DFT results

| formula | case | functional | remark | dissociation energy at 0 K [eV] |
|---|---|---|---|---|
| gas-phase dissociation SnH2Et⁻ → SnH2 + C2H5⁻ | - | ωB97M-V//ωB97X-D3(BJ) | not checked against measurements | 3.53 |
| gas-phase reaction IrBr(CO)⁻ → IrBr⁻ + CO | - | ωB97M-V//ωB97X-D3(BJ) | not checked against measurements; a ground state's spin is unsure | 3.69 |
| the gas-phase dissociation WI6⁻ → WI5 + I⁻ | - | ωB97M-V//ωB97X-D3(BJ) | not checked against measurements; far from the other functionals | 1.95 |
| IrBr₃⁺ + Cl dissociation pathway of isolated IrClBr₃⁺ | - | ωB97M-V//ωB97X-D3(BJ) | not checked against measurements; a ground state's spin is unsure | 2.47 |
| gas-phase dissociation GeEt3⁻ → GeEt2 + C2H5⁻ | - | ωB97M-V//ωB97X-D3(BJ) | not checked against measurements | 3.44 |
| the gas-phase dissociation Et2S⁺ → CH3CH2SCH2CH2⁺ (rearranged) + H | parent molecule: diethyl sulfide | ωB97M-V//ωB97X-D3(BJ) | not checked against measurements | 2.01 |
| loss of OH from gas-phase GeCl₃(OH)⁺ to form GeCl₃⁺ | - | ωB97M-V//ωB97X-D3(BJ) | not checked against measurements | 1.38 |
| the gas-phase dissociation MoEtCl⁻ (rearranged) → MoCl⁻ + C2H5 | - | ωB97M-V//ωB97X-D3(BJ) | not checked against measurements; a ground state's spin is unsure | 2.40 |
| loss of PF₃ from gas-phase Ni(CO)₂(PF₃)⁺ to form Ni(CO)₂⁺ | - | ωB97M-V//ωB97X-D3(BJ) | not checked against measurements; far from the other functionals; the double hybrid and the other functionals disagree | 0.82 |
| gas-phase dissociation GeCp2⁺ (in loosely held pieces) → GeCp⁺ + Cp | - | ωB97M-V//ωB97X-D3(BJ) | not checked against measurements | 0.52 |
| gas-phase dissociation Ga(allyl)3⁺ → Ga(allyl)2⁺ + allyl | - | ωB97M-V//ωB97X-D3(BJ) | not checked against measurements | 0.83 |
| gas-phase dissociation SbCl3(OH2)⁻ (in loosely held pieces) → SbCl2(OH2)⁻ (as loosely held pieces) + Cl | - | ωB97M-V//ωB97X-D3(BJ) | not checked against measurements; a ground state's spin is unsure | 3.27 |
| gas-phase dissociation SiEtF⁺ → SiEt + F⁺ | - | ωB97M-V//ωB97X-D3(BJ) | not checked against measurements | 15.28 |
| F⁻ + WO₂F dissociation channel of isolated WO₂F₂⁻ | - | ωB97M-V//ωB97X-D3(BJ) | not checked against measurements | 4.48 |
| breakup of the free negative ion PHCl⁻ into PCl⁻ and H fragments | - | ωB97M-V//ωB97X-D3(BJ) | not checked against measurements | 3.37 |
| gas-phase dissociation Sn(tBu)⁺ → Sn⁺ + tBu | - | ωB97M-V//ωB97X-D3(BJ) | not checked against measurements | 2.31 |
| the gas-phase dissociation Ti(OMe)⁻ → Ti⁻ + OCH3 | - | ωB97M-V//ωB97X-D3(BJ) | not checked against measurements | 4.51 |
| gas-phase dissociation SiMe2(OEt)⁺ → SiMe(OEt) + CH3⁺ | - | ωB97M-V//ωB97X-D3(BJ) | not checked against measurements | 6.06 |
| the gas-phase dissociation SiCl2Br⁻ → SiCl2⁻ + Br | - | ωB97M-V//ωB97X-D3(BJ) | not checked against measurements | 3.95 |
| gas-phase dissociation Hf(NMe2)(OMe)⁺ → Hf(NMe2) + OCH3⁺ (rearranged) | - | ωB97M-V//ωB97X-D3(BJ) | not checked against measurements | 6.24 |
| breakup of the free negative ion ZnH(NiPr₂)⁻ into Zn(NiPr₂)⁻ and H fragments | - | ωB97M-V//ωB97X-D3(BJ) | not checked against measurements; the ion is at best metastable | 1.85 |
| gas-phase dissociation Si(vinyl)Cl⁻ → SiCl⁻ + C2H3 | - | ωB97M-V//ωB97X-D3(BJ) | not checked against measurements | 3.56 |
| the gas-phase dissociation CrO2HEt⁺ (rearranged) → Cr(O)HEt + O⁺ | - | ωB97M-V//ωB97X-D3(BJ) | not checked against measurements; unsure, as CCSD(T) disagrees; the double hybrid and the other functionals disagree | 11.83 |
| SiOBr⁺ + H dissociation pathway of isolated Si(O)HBr⁺ | - | ωB97M-V//ωB97X-D3(BJ) | not checked against measurements; the ion is at best metastable | 2.07 |
| the gas-phase dissociation TiCpH2⁺ (rearranged) → TiH2⁺ (rearranged) + Cp | - | ωB97M-V//ωB97X-D3(BJ) | not checked against measurements; unsure, as CCSD(T) disagrees | 4.58 |
| splitting of Fe(CO)₃(NH₃)⁺ in vacuum into neutral Fe(CO)₂(NH₃) and the CO cation | - | ωB97M-V//ωB97X-D3(BJ) | not checked against measurements; a ground state's spin is unsure; spin-contaminated | 9.48 |
| the gas-phase dissociation TiCl(NMe2)⁻ → TiCl⁻ + NMe2 | - | ωB97M-V//ωB97X-D3(BJ) | not checked against measurements; a ground state's spin is unsure | 3.12 |
| gas-phase dissociation InCl3(OMe2)⁺ → InCl3 + Me2O⁺ | - | ωB97M-V//ωB97X-D3(BJ) | not checked against measurements | 0.66 |
| the gas-phase dissociation SeH(SH)⁺ → SeH + SH⁺ | - | ωB97M-V//ωB97X-D3(BJ) | not checked against measurements | 3.94 |
| gas-phase dissociation AlMeBr2⁻ → AlBr2 + CH3⁻ | - | ωB97M-V//ωB97X-D3(BJ) | not checked against measurements | 4.40 |
| F⁻ + SbH₂ dissociation channel of isolated SbH₂F⁻ | - | ωB97M-V//ωB97X-D3(BJ) | not checked against measurements | 1.34 |
| F atom loss from the rearranged gas-phase MnO₂F⁺ ion to give MnO₂⁺ | - | ωB97M-V//ωB97X-D3(BJ) | not checked against measurements; the double hybrid and the other functionals disagree; unsure, as CCSD(T) disagrees; spin-contaminated; a ground state's spin is unsure | 5.24 |